{"compound": "reaction Cu(hfac)(vtms)* → Cu(vtms)* + hfac* on Al/Cu-terminated θ-CuAl2(101)", "system": "hfac: hexafluoroacetylacetonate, vtms: vinyltrimethylsilane, SiC5H12", "method": "rev-vdW-DF2", "remark": "this method missed its lab check", "activation energy from the adsorbed reactant [eV]": 0.07, "ETS relative to the gas-phase reactant [eV]": -2.08}
{"compound": "reaction Nb(CH3)3Cl2* → Nb(CH2)(CH3)2Cl2* + H* on Si-terminated NbSi2(10-12) precovered with 9.8 H per nm²", "system": "simulation cell of 1.53 nm² in the surface plane", "method": "optB88-vdW//rev-vdW-DF2", "remark": "the same calculation in rev-vdW-DF2 missed its lab check on clean surfaces' barriers; the layer rearranges into a higher form than its reference, and a lower one may exist; the surface itself rearranges", "activation energy from the adsorbed reactant [eV]": 0.58}
{"compound": "surface reaction cyclo[C(C)CHCHCHCH](a) → CHCHCHCHCC(a) on the Rh(100) facet", "method": "rev-vdW-DF2", "remark": "this method missed its lab check", "activation energy from the adsorbed reactant [eV]": 0.81}
{"compound": "reaction Ru(C2H5)Cp(CO)2* → RuCp(CO)2* + C2H5* on Ru(0001) precovered with 7.5 NH per nm²", "system": "simulation cell of 1.59 nm² in the surface plane", "method": "r²SCAN+rVV10//rev-vdW-DF2", "remark": "the same calculation in rev-vdW-DF2 missed its lab check on clean surfaces' barriers; the layer has a lower arrangement that the search missed", "activation energy from the adsorbed reactant [eV]": 1.02}
{"compound": "the reaction CHCHCCHC* → CHCCHC* + CH* on Ir(100)", "method": "RPBE//rev-vdW-DF2", "activation energy from the adsorbed reactant [eV]": 1.24}
{"compound": "the reaction cyclo[CH2CH2CH2CH2CH2CH]* → cyclo[CH2CH2CH2CH2CHCH]* + H* on Mo/Si-terminated tetragonal MoSi2(110)", "method": "optB88-vdW//rev-vdW-DF2", "remark": "the same calculation in rev-vdW-DF2 missed its lab check; the barrier may be too low, as DFT didn't follow the whole path", "activation energy from the adsorbed reactant [eV]": 0.84}
{"compound": "the reaction Si3H8* → SiH3SiH2SiH2* + H* on Ni/Si-terminated NiSi(111) precovered with 8.6 CO per nm²", "system": "1.16 nm² cell", "method": "RPBE//rev-vdW-DF2", "remark": "the surface itself rearranges; the layer rearranges into a higher form than its reference, and a lower one may exist; the saddle is mainly another motion than the bond's breaking; the reactant is unbound in this method, so this means little", "activation energy from the adsorbed reactant [eV]": 1.52}
{"compound": "AlH(CH3)2* dissociation to AlH(CH3)* + CH3* on Ni2Al3(10-11)-Al", "method": "r²SCAN+rVV10//rev-vdW-DF2", "remark": "the same calculation in rev-vdW-DF2 missed its lab check", "activation energy from the adsorbed reactant [eV]": 0.09, "ETS relative to the gas-phase reactant [eV]": -1.86}
{"compound": "the reaction Si(CH3)3(OC(CH3)(CHC(CH3)(O)))* → Si(CH3)2(OC(CH3)(CHC(CH3)(O)))* + CH3* on Co(0001)", "method": "optB88-vdW//rev-vdW-DF2", "remark": "the same calculation in rev-vdW-DF2 missed its lab check; DFT didn't follow the whole path", "activation energy from the adsorbed reactant [eV]": 1.31, "ETS relative to the gas-phase reactant [eV]": -0.68}
{"compound": "bond cleavage in CH3CH(CH3)OH* to yield CH3CH(CH3)O* and H* on Mo(110) with an acetylacetonate adlayer of 2.3 ligands nm⁻²", "system": "1.75 nm² cell, acac: acetylacetonate", "method": "rev-vdW-DF2", "remark": "this method missed its lab check on clean surfaces' barriers; the layer has a lower arrangement that the search missed", "activation energy from the adsorbed reactant [eV]": 0.20}
{"compound": "reaction Ni(iPr-amd)2* → Ni(iPr-amd)* + iPr-amd* on Al/Ni-terminated NiAl(110) precovered with 21.9 Ni per nm²", "system": "1.64 nm² cell, iPr-amd: N,N'-diisopropylacetamidinate", "method": "r²SCAN+rVV10//rev-vdW-DF2", "remark": "the same calculation in rev-vdW-DF2 missed its lab check on clean surfaces' barriers; may include the slab's own magnetism; the barrier may be far too high, as the path may not begin at the reactant's lowest pose; the surface itself rearranges; the program warned about an electronic state", "activation energy from the adsorbed reactant [eV]": 0.45}
{"compound": "the reaction SiBr2N(CH3)2* → N(CH3)2* + SiBr2* on Si/Ti-terminated C54-TiSi2(131) (axes a < b < c)", "method": "r²SCAN+rVV10//rev-vdW-DF2", "remark": "the same calculation in rev-vdW-DF2 missed its lab check; a bond is so stretched that an adsorbate may be little more than its pieces; only an estimate, as no saddle converged; a reactant or product has no intact minimum; further bonds break past the saddle", "activation energy from the adsorbed reactant [eV]": 0.88}